Computed values

formula & symmetry & case & method & result \\
\hline
intermetallic TiPd3 & Pmmn & +1.5% biaxial strain in the (001) plane & MACE-MPA-0 (machine-learned potential) & E_strain 5.528 meV/atom; average of the two in-plane principal stresses (tension taken as positive) 3.760 GPa \\
Lu2SiSe & R-3m & - & PET-OMat-S (machine-learned potential) & atomic volume 23 A^3/atom \\